When Cu$_{3}$Sr$_{2}$Ge (#166) (using the Sr$_{2}$Pd$_{3}$Ge cell parameters) is calculated with GGA-PBEsol (remark: without LO-TO splitting), the top optical phonon is 152 cm⁻¹. When Ag$_{3}$Y$_{2}$ (#139) (using the Sc$_{2}$Ag$_{3}$ cell parameters) is calculated with r²SCAN (remark: without LO-TO splitting), the top optical phonon is 201 cm⁻¹.